First-principles data

ωB97M-V//ωB97X-D3(BJ) run on reaction Ir(CO)(NH₃)(g) + e⁻ → Ir(CO)⁺(g) + NH₃(g) + 2e⁻ (remark: not checked against measurements) finished: thermochemical threshold E_th(0 K) = 10.17 eV
RPBE//r2SCAN+rVV10 run on H-covered InP(001)-2×2, neutral N atom on P's site, one H on each dimer, 1.39 nm² cell (remark: r2SCAN+rVV10 missed its lab check) finished: segregation energy from the ninth atomic layer to the top atomic layer (a covered site) (negative if favourable) = -0.72 eV, segregation energy from the ninth atomic layer to the top atomic layer (a threefold site next to one anion) (negative if favourable) = -0.28 eV, segregation energy from the ninth atomic layer to the third atomic layer (negative if favourable) = -0.48 eV, segregation energy from the ninth atomic layer to the fifth atomic layer (negative if favourable) = -0.03 eV, segregation energy from the ninth atomic layer to the seventh atomic layer (negative if favourable) = -0.10 eV
PBE0-D3(BJ)//ωB97X-D3(BJ) run on the gas-phase dissociation SiH2(iPr) → SiH(iPr) + H (remark: not checked against measurements) finished: bond dissociation energy at 0 K = 2.90 eV
r2SCAN+rVV10 run on scandium-doped tetragonal ZrO₂ (space group P42/nmc) with Sc on 6.25% of its cation sites and compensating vacancies on 1.56% of its O sites, clamped to the polar phase's (111) plane at -2% biaxial strain, in its own lowest orientation, one quasi-random Zr30Sc2O63 cell (remark: not checked against measurements) finished: shortest edge length of the pseudo-cubic unit cell = 5.068 Å, middle pseudocubic lattice parameter = 5.073 Å, maximum pseudocubic lattice parameter = 5.181 Å
harmonic transition-state theory on optB88-vdW//rev-vdW-DF2 run on reaction Al(iPr-amd)I* → AlI* + iPr-amd* on Al-terminated θ-CuAl2(001), iPr-amd: N,N'-diisopropylacetamidinate (remark: the same calculation in rev-vdW-DF2 missed its lab check on barriers) finished: log10(k_f/s⁻¹) at 200 °C = 7.1, log10(k_f/s⁻¹) at 300 °C = 8.3, log10(k_f/s⁻¹) at 400 °C = 9.1, base-10 logarithm of the per-site reverse rate constant in s⁻¹ at 300 °C and unit coverages = 8.6
RPBE//rev-vdW-DF2 run on SiBrN(CH3)2 adsorbed on Mo/Si-terminated tetragonal MoSi2(110) (remark: the same calculation in rev-vdW-DF2 missed its lab check) finished: formation energy against CH₄(g), NH₃(g), SiH₄(g), HBr(g) and H₂(g) = 0.80 eV
r2SCAN run on ZrO₂ (Pca2₁), (111) film at 0% biaxial strain, uniform polarization reversal through the tetragonal structure (remark: not checked against measurements) finished: ferroelectric switching energy barrier = 41.2 meV per formula unit, half of the polarisation reversal 2P_s along the c-axis = 51.7 μC cm⁻²
r2SCAN+rVV10 run on a single Cu adatom on Mo(110) with Si in a quarter of its top layer (remark: this method missed its lab check on metal adatoms; the added element's arrangement is assumed) finished: E_ad, free-atom reference (negative for exothermic adsorption) = -3.621 eV